Calculated properties

Formula & Symmetry & Case & Functional & Result \\
\hline
SrCaMo$_{2}$O$_{8}$ & I$\bar{4}$ & - & BEEF-vdW & volume 14.6 Å³/atom \\
Fe3In & Pm-3n & on the lattice of Fe3Cd & PBEsol & density of states within about 0.2 eV of the Fermi level 0.567 states/eV per atom; spin polarisation near the Fermi level -23.93 %; largest spin moment on one atom 2.383 μB \\